Computed values

ZrLa3 (space group I4/mmm); DFT-r2SCAN; mean atomic volume: 32.2 Å3/atom
AuPtPd6 (space group C2/m); DFT-r2SCAN; ρλ product along the least favorable axis: 10.1 ×10⁻¹⁶ Ω m²; current spin polarization: 13 %